Simulation summary

We ran r²SCAN+rVV10 on a Pca2_1 Hf₀.₅Zr₀.₅O₂ (111) slab in vacuum (2 cation layers) (polar axis c, Hf and Zr in alternate planes, with 4 × (O replaced by 2 F) on each face per 45 Å² cell) (remark: not checked against measurements; it may have no barrier to the lower form; only metastable) and found that its mean bond length of F bound to 1 cation (at the polarization's negative face) is 1.88 Å, its mean Bader charge of F bound to 1 cation (at the polarization's negative face) is -0.64 e, its avg. F bond length (F CN = 2, negative polar face) is 2.08 angstrom, its average Bader charge of F bonded to 2 cations at the negative polar face is -0.72 e, its avg. F bond length (F CN = 3, negative polar face) is 2.20 angstrom and its average Bader charge of F bonded to 3 cations at the negative polar face is -0.77 e.

When a free-standing (111) film of 5 cation layers cut from polar orthorhombic (Pca21) ZrO2 (polar axis c, with 1 × (F⁻ added on the positive face and H⁺ added on the negative face) per 46 Å² cell) is calculated with r²SCAN+rVV10 (remark: not checked against measurements), the mean bond length of F bound to 1 cation (at the polarization's positive face) is 1.97 Å, the mean Bader charge of F bound to 1 cation (at the polarization's positive face) is -0.74 e, the average bond length of 2-fold coordinated O at the positive polar surface is 2.00 angstrom, the average Bader charge on O atoms bonded to 2 cations at the positively polarized surface is -1.25 e, the average bond length of 3-fold coordinated O at the positive polar surface is 2.18 angstrom and the average Bader charge on O atoms bonded to 3 cations at the positively polarized surface is -1.33 e.